Computed values

* La4 Ni1 Pd1(1 0 1) (space group P4/mcc), film 4.7 angstroms in thickness: HSE03 D(E) averaged from about 0.2 eV below to about 0.2 eV above E_F 1.149 states/eV per atom
* As1 Ir1 Zr1 (space group Imm2), neutral arsenic self-interstitial, 24 atoms per supercell: revTPSS D(E) averaged from about 0.4 eV below to about 0.4 eV above E_F 0.409 states/eV per atom
* In2 N1 Ti6 (space group P4/mmm): vdW-DF-cx D(E) averaged from about 0.4 eV below to about 0.4 eV above E_F 1.184 states/eV per atom
* Ga1 Ni2 Y1 (space group R-3m): DFT-PBEsol volume 16 Å³/atom
* ZrRu2Si2 (space group I4/mmm): MACE-MPA-0 (machine-learned potential) C44 57.52 GPa, Poisson's ratio (Hill) 0.328, aggregate compressional wave velocity V_P 6.372 km s⁻¹, v_t (polycrystal) 3.225 km s⁻¹, Debye temperature from elastic wave velocities 428.8 K
* Sc4CoCu3 (space group P4/mmm): r2SCAN+rVV10 D(E) averaged from about 0.4 eV below to about 0.4 eV above E_F 0.646 states/eV per atom, spin polarization near the Fermi level 3.69 %, maximum local spin moment 1.278 Bohr magnetons
* S4 Te3 Zn7 (space group R3m), indium replacing zinc (site 7 of 7), 1 out of 21: DFT-r2SCAN lattice parameter a 4.033 Å, lattice constant c 70.02 Å, average bond length at the dopant site (4 nearest neighbors) 2.835 Å, volume change per atom 0.934 %
* Pt2Pd3 (space group I4/mmm): r2SCAN+SOC D(E) averaged from about 0.4 eV below to about 0.4 eV above E_F 1.497 states/eV per atom